Computed values

double perovskite Ba2LuRuO6; GGA-PBE; formation energy: -2.46 eV/atom
RbFeBeAs2 (Cmme, No. 67); r2SCAN+rVV10; formation energy: -0.43 eV/atom
trirhenium nonachloride (R32, No. 155); r2SCAN+rVV10; formation energy: -0.85 eV/atom [experimental value: ReCl3 (R-3m): formation enthalpy = -264 kJ/mol (298 K)]
CsAgCu2Se2 (C2/m, No. 12); GGA-PBE; formation energy: -0.47 eV/atom
CsAcI4 (P2/c, No. 13); GGA-PBE; formation energy: -1.57 eV/atom
ordered Ba0.5Ca0.5CO3 (R-3c, No. 167); r²SCAN; formation energy: -2.43 eV/atom
Li11Sr2O3N3 (P-6m2, No. 187); r²SCAN; formation energy: -1.18 eV/atom
MgBeTe2 (I-42d, No. 122); r²SCAN; formation energy: -0.72 eV/atom
Cs3CuF5 (P4/mbm, No. 127); r²SCAN; formation energy: -2.61 eV/atom
Lu3NiCu2Al3 (P-62m); r²SCAN; formation energy: -0.55 eV/atom
TlRuO3 (R-3, No. 148); HSE; formation energy: -0.90 eV/atom
CuAu (Imma); r²SCAN; formation energy: -0.05 eV/atom [experimental value: CuAu (CuAu I, P4/mmm): formation enthalpy = -17.9 kJ/mol, or -0.0929 eV/atom (298 K)]
LiV2O5 (Pmn2_1, No. 31); r2SCAN+U; formation energy: -2.41 eV/atom
Y2CH2 (P-3m1, No. 164); r²SCAN; formation energy: -0.68 eV/atom
Ni2PtO6 (P-31m); r2SCAN+rVV10; formation energy: -0.81 eV/atom
rubidium fluoroberyllate (P-3m1, No. 164); GGA-PBE; formation energy: -3.02 eV/atom
RaNd2FeO5 (I4/mcm, No. 140); r2SCAN+U; formation energy: -3.01 eV/atom
CoAlO3 (R32, No. 155); r²SCAN; formation energy: -2.29 eV/atom
BaNiSiP2 (I-4m2, No. 119); r²SCAN; formation energy: -0.62 eV/atom
Bi2OS2 (P4/nmm, No. 129); r2SCAN+rVV10; formation energy: -0.79 eV/atom
LaYTe3 (Cmcm, No. 63); BEEF-vdW; formation energy: -1.52 eV/atom
double perovskite NiMnSc2O6; r2SCAN+U+rVV10; formation energy: -2.79 eV/atom
Sr2MnMoO6 (I4/m, No. 87); r²SCAN; formation energy: -2.68 eV/atom
GeSi2O6 (P43212); r²SCAN; formation energy: -2.58 eV/atom